HfSiO4(101) with a Cd(0001) overlayer by r2SCAN+rVV10 (remark: this method failed a lab check: a work of adhesion's change between two substrates) => W_sep 0.81 J m-2, Wad (capped at 2γ_metal) 0.81 J m-2
Ni3B(010) (Pnma) on NiTe2(0001) (P-3m1) by r2SCAN+rVV10 => W_sep 2.77 J m-2, closest atomic contact across the interface 2.37 Å, contact potential 0.23 eV
Ti-terminated PbTiO3(100) with a Cu3Au(111) overlayer by r2SCAN+rVV10 (remark: this method failed a lab check: a work of adhesion's change between two substrates) => W_sep 1.08 J m-2, Wad (capped at 2γ_metal) 1.08 J m-2, equilibrium wetting angle θeq 110 deg
CrB(010) (Cmcm) on CdZnTe2(100) (P-4m2) [zincblende (110)] by r2SCAN+rVV10 (remark: this method failed a lab check: work of separation) => W_sep 1.78 J m-2
Pb(100) (Fm-3m) on GeO2(10-11) (P3_121) by r2SCAN+rVV10 (remark: this method failed a lab check: work of separation) => W_sep 0.90 J m-2
Si(110) (Fd-3m) on CdTe(110) (F-43m) by r2SCAN+rVV10 => W_sep 1.32 J m-2, closest atomic contact across the interface 2.48 Å, interface dipole 0.81 eV
ZnO(11-20) (P6_3mc) on Cu3TaS4(100) (P-43m) by r2SCAN+rVV10 => W_sep 0.80 J m-2, closest atomic contact across the interface 1.85 Å, interface dipole -0.02 eV
NiSi(111) (Pnma) on GeO2(100) (P4_2/mnm) by r2SCAN+rVV10 (remark: this method failed a lab check: work of separation) => W_sep 1.42 J m-2
I-43d Y2C3(100) on P42/nmc HfO2(001) by r2SCAN+rVV10 (remark: this method failed a lab check: work of separation) => W_sep 2.15 J m-2
Pm-3m SrTiO3(110) on R-3 CaPtF6(01-12) by r2SCAN+rVV10 => W_sep 1.06 J m-2, closest atomic contact across the interface 2.19 Å, interface dipole -0.29 eV
β-gallia-structured Al2O3(100) with a RuAl(110) overlayer by r2SCAN+rVV10 (remark: this method failed a lab check: a work of adhesion's change between two substrates) => W_sep 0.64 J m-2, Wad (capped at 2γ_metal) 0.64 J m-2, equilibrium wetting angle θeq 140 deg
TiN(001) on BaWO4(101) (scheelite structure) by r2SCAN+rVV10 (remark: this method failed a lab check: a work of adhesion's change between two substrates) => W_sep 0.52 J m-2, Wad (capped at 2γ_metal) 0.52 J m-2, equilibrium wetting angle θeq 135 deg